Calculated properties

## CoNiSi4 [P4/mmm]
MACE-MPA-0 (machine-learned potential) results
lowest optical phonon at the zone centre (negative if imaginary): 155.9 cm⁻¹

## Ge1 N2 Zn1 [P-6m2]
PET-OMAD-S (machine-learned potential) results
remark: doubtful: it includes the strain energy of another functional's geometry
energy of formation: 0.61 eV/atom

## Ge2 Si1 [Pmn21], uniaxially strained by -4.5% along [001]
Tersoff (force field) results
volume: 21.3 Å³/atom

## ScCo6AsP3 [P-6m2]
DFT-PBE results
density of states within about 0.4 eV of the Fermi level: 0.695 states/eV per atom

## Co1 Si4 Ti2 Zr1 [Pmm2]
PET-OMat-S (machine-learned potential) results
lowest optical phonon at the zone centre (negative if imaginary): 31.88 cm⁻¹

## GeSi3O8 [C2], +2% biaxial strain in the (001) plane, other dimensions held
LAK results
calculated smallest direct gap: 5.424 eV

## Ge2 O8 Si1 Sn1 [Cmm2]
MACE-MPA-0+D3(BJ) (machine-learned potential) results
lowest optical phonon at the zone centre (negative if imaginary): 148.4 cm⁻¹

## Ag2 F7 Mn1 V1 [Imma]
PBE+U results
volume: 14.8 Å³/atom

## Mo1 S6 Se2 W3 [P3m1], uniaxially strained by +3% along [11-20]
PBE0 results
calculated smallest direct gap: 2.199 eV

## S1 Sn1 Te1 [P21/m], +3% biaxial strain parallel to (010), zero out-of-plane strain
r²SCAN+D3(BJ)-ATM results
density of states within about 0.2 eV of the Fermi level: 0.192 states/eV per atom

## In1 Li1 S4 Zn2 [I-42m], under 0.5 GPa
DFT-PBE results
lattice constant a: 5.532 Å
lattice constant c: 11.16 Å
density: 3.700 g/cm³
mean distance to the nearest neighbour: 2.384 Å
mean distance from the S site to its 4 nearest neighbours: 2.404 Å

## Pt3Ag3SnSb [Pmm2]
SevenNet-l3i5 (machine-learned potential) results
volume: 18.5 Å³/atom